DFT results

HISS gives one F atom replacing one O atom in amorphous In-Ga-Zn oxide (In:Ga:Zn atomic ratio 5:1:6) (at an O position whose bonds to In were 1.99, 2.19, 2.20 and 2.24 Å long before the defect was created) (remark: a learned potential made the glass; not checked against measurements; one site in one model) a reaction energy for filling the oxygen vacancy with ½F2 (charge state 0 → +1, Fermi level at the CBM, negative if favorable) of -3.37 eV and a reaction energy for filling the oxygen vacancy with ½F2 (charge state +2 → +1, Fermi level at the CBM, negative if favorable) of -3.97 eV.

HISS gives F on O's site in amorphous InGaZnO4 of low density (5.24 g/cm³) (at an O site originally bonded to Zn at 1.99 Å, Zn at 2.00 Å, In at 2.05 Å, In at 2.16 Å) (remark: a learned potential made the glass; not checked against measurements; one site in one model) a reaction energy for filling the oxygen vacancy with ½F2 (charge state 0 → +1, Fermi level at the CBM, negative if favorable) of -3.79 eV and a reaction energy for filling the oxygen vacancy with ½F2 (charge state +2 → +1, Fermi level at the CBM, negative if favorable) of -5.13 eV.

HSE06 gives F on O's site in amorphous Ga-Zn oxide (Ga:Zn = 1:1) (at an O site originally bonded to Ga at 1.84 Å, Ga at 1.89 Å, Zn at 1.91 Å) (remark: a learned potential made the glass; not checked against measurements; one site in one model; includes a lasting rearrangement of the glass) a reaction energy for filling the oxygen vacancy with ½F2 (charge state 0 → +1, Fermi level at the CBM, negative if favorable) of -3.67 eV and a reaction energy for filling the oxygen vacancy with ½F2 (charge state +2 → +1, Fermi level at the CBM, negative if favorable) of -5.11 eV.

r2SCAN predicts that F on O's site in amorphous In-Zn oxide (In:Zn = 5:1) (at an O site originally bonded to Zn at 1.86 Å, Zn at 1.98 Å, In at 2.04 Å) (remark: a learned potential made the glass; not checked against measurements; one site in one model) has a reaction energy for filling the oxygen vacancy with ½F2 (charge state 0 → +1, Fermi level at the CBM, negative if favorable) of -4.06 eV and a reaction energy for filling the oxygen vacancy with ½F2 (charge state +2 → +1, Fermi level at the CBM, negative if favorable) of -4.47 eV.

r2SCAN gives one F atom replacing one O atom in amorphous In-Ga-Zn oxide (In:Ga:Zn atomic ratio 1:1:4) (O site originally coordinated by Ga (1.84 Å), two Zn (1.99 and 2.25 Å) and In (2.18 Å)) (remark: a learned potential made the glass; not checked against measurements; one site in one model) a reaction energy for filling the oxygen vacancy with ½F2 (charge state 0 → +1, Fermi level at the CBM, negative if favorable) of -4.74 eV and a reaction energy for filling the oxygen vacancy with ½F2 (charge state +2 → +1, Fermi level at the CBM, negative if favorable) of -4.74 eV.

HISS predicts that O-site N in amorphous Ga-Zn mixed oxide ([Ga]:[Zn] = 1:2) (on O site, pre-defect bond distances 1.87 Å to Ga and 1.99/2.20/2.21 Å to Zn) (remark: a learned potential made the glass; not checked against measurements, and a related check on crystals missed; one site in one model) has a reaction energy for filling the oxygen vacancy with ½N2 (charge state 0 → -1, Fermi level at the CBM, negative if favorable) of -0.56 eV and a reaction energy for filling the oxygen vacancy with ½N2 (charge state +2 → -1, Fermi level at the CBM, negative if favorable) of -2.53 eV.

HISS predicts that O-site Cl in amorphous In-Ga mixed oxide ([In]:[Ga] = 2:1) (site average) (remark: a learned potential made the glass; not checked against measurements; only 4 of 8 sites gave a value; the sites that gave a value needn't be typical) has a reaction energy for filling the oxygen vacancy with ½Cl2 (charge state 0 → +1, Fermi level at the CBM, negative if favorable) of -1.92 eV and a reaction energy for filling the oxygen vacancy with ½Cl2 (charge state +2 → +1, Fermi level at the CBM, negative if favorable) of -1.74 eV.

HSE06 (relaxed in HSE06) gives one F atom replacing one O atom in amorphous In-Ga-Zn oxide (In:Ga:Zn atomic ratio 1:3:6) (at an O position whose bonds to Zn were 1.93, 1.98, 2.00 and 2.11 Å long before the defect was created) (remark: a learned potential made the glass; not checked against measurements; one site in one model) a reaction energy for filling the oxygen vacancy with ½F2 (charge state 0 → +1, Fermi level at the CBM, negative if favorable) of -4.18 eV and a reaction energy for filling the oxygen vacancy with ½F2 (charge state +2 → +1, Fermi level at the CBM, negative if favorable) of -5.38 eV.

HSE06 (relaxed in HSE06) gives one F atom replacing one O atom in amorphous In-Ga-Zn oxide (In:Ga:Zn atomic ratio 3:2:1) (host O site with Ga/Zn/Zn/In neighbours originally at 1.87/2.04/2.09/2.10 Å) (remark: a learned potential made the glass; not checked against measurements; one site in one model) a reaction energy for filling the oxygen vacancy with ½F2 (charge state 0 → +1, Fermi level at the CBM, negative if favorable) of -4.39 eV and a reaction energy for filling the oxygen vacancy with ½F2 (charge state +2 → +1, Fermi level at the CBM, negative if favorable) of -4.41 eV.

HISS gives N on O's site in amorphous In-Ga-Zn oxide (In:Ga:Zn = 2:3:1) (at an O site originally bonded to Ga at 1.88 Å, Ga at 2.02 Å, Zn at 2.12 Å, In at 2.22 Å) (remark: a learned potential made the glass; not checked against measurements, and a related check on crystals missed; one site in one model) a reaction energy for filling the oxygen vacancy with ½N2 (charge state 0 → -1, Fermi level at the CBM, negative if favorable) of -1.12 eV and a reaction energy for filling the oxygen vacancy with ½N2 (charge state +2 → -1, Fermi level at the CBM, negative if favorable) of -1.14 eV.

r2SCAN predicts that one F atom replacing one O atom in amorphous In-Ga-Zn oxide (In:Ga:Zn atomic ratio 4:2:3) (at an O position whose bonds to In were 2.09, 2.19, 2.24 and 2.28 Å long before the defect was created) (remark: a learned potential made the glass; not checked against measurements; one site in one model) has a reaction energy for filling the oxygen vacancy with ½F2 (charge state +2 → +1, Fermi level at the CBM, negative if favorable) of -4.22 eV.

HSE06 gives one F atom replacing one O atom in amorphous In-Ga-Zn oxide (In:Ga:Zn atomic ratio 1:3:2) (on O site, pre-defect bond distances 1.82 Å to Ga and 1.99/2.00/2.02 Å to Zn) (remark: a learned potential made the glass; not checked against measurements; one site in one model) a reaction energy for filling the oxygen vacancy with ½F2 (charge state 0 → +1, Fermi level at the CBM, negative if favorable) of -4.23 eV and a reaction energy for filling the oxygen vacancy with ½F2 (charge state +2 → +1, Fermi level at the CBM, negative if favorable) of -4.62 eV.